NbCo₄Ag [F4̄3m]
functional: r2SCAN
a-axis length: 6.758 Å

WMoCr [P3m1]
functional: r2SCAN
a-axis length: 4.328 Å
cell parameter along the c axis: 5.313 Å

In₅Ga₂P₆As [P1]
functional: r2SCAN
a-axis length: 4.102 Å
b: 7.089 Å
cell parameter along the c axis: 12.36 Å

kesterite-type copper zinc tin selenide, substitutional silicon on the copper site (site 1 of 2), 1/8 substitution
functional: r2SCAN
a-axis length: 5.742 Å
cell parameter along the c axis: 11.52 Å
⟨d⟩ from the doped site to its 4 NNs: 2.334 Å
relative change in mean atomic volume: 2.669 %

Ta₂FeIr₂NiZn₂ [P4̄m2]
functional: PBEsol
a-axis length: 4.001 Å
cell parameter along the c axis: 6.859 Å

TaNbC₂ [P4/nmm]
functional: r2SCAN
a-axis length: 3.165 Å
cell parameter along the c axis: 8.926 Å
calculated density: 11.06 g cm⁻³
average nearest-neighbor distance ⟨dNN⟩: 2.217 Å
shortest interatomic distance: 2.203 Å

Hf₂ZrCN₂ [C2/m], substitutional oxygen on the nitrogen site, 1/10 substitution
functional: r2SCAN
a-axis length: 5.611 Å
b: 9.765 Å
cell parameter along the c axis: 3.241 Å
⟨d⟩ from the doped site to its 6 NNs: 2.367 Å
relative change in mean atomic volume: 0.122 %

Pt₃TeS₅ [Cm]
functional: r²SCAN+D3(BJ)
a-axis length: 12.11 Å
b: 3.629 Å
cell parameter along the c axis: 8.194 Å
calculated density: 8.154 g cm⁻³
average nearest-neighbor distance ⟨dNN⟩: 2.413 Å
β (conventional cell): 98.93 deg